Simulation summary

* TiCoIrIn (F-43m): DFT-r2SCAN elastic stiffness constant C11 250 GPa, elastic stiffness constant C12 156 GPa, elastic stiffness constant C44 99.1 GPa
* cubic Y₃Al₃Cr₂O₁₂ (Ia3̄d): r²SCAN+U electron occupation of the 2p subshell per oxygen atom 5.1, DOS-weighted average of E − E_VBM over occupied O 2p states -3.26 eV
* tetragonal Ti₃WC₄ (I4/mmm): DFT-r2SCAN unscreened free-electron (Drude) plasma energy 5.27 eV, minimum Drude plasma frequency over polarization directions 4.16 eV, lowest plasmon energy 23.59 eV, αs (opaque sample) 48 %, VLT (10 nm film) 36 %, energy width ΔE of the hyperbolic window 0.00 eV
* orthorhombic EuPdCd (Pnma): DFT-r2SCAN E_f -0.6 eV per atom
* orthorhombic AgBiOS (Pcca): DFT-r2SCAN cell volume per atom 18 A^3/atom
* monoclinic Mg₃Ag₂Ga₄ (C2/m): DFT-r2SCAN E_f -0.1 eV per atom
* tetragonal Ca₄ZnCoSi₄O₁₄ (P4̄): r²SCAN+U shear modulus G 36.4 GPa, E 97.1 GPa, Poisson's ratio (μ) 0.34, density 3.37 g/cc, K 97.9 GPa, universal anisotropy index A^U 0.81
* orthorhombic Mg₅WIr₆ (Immm): DFT-r2SCAN cell volume per atom 15 A^3/atom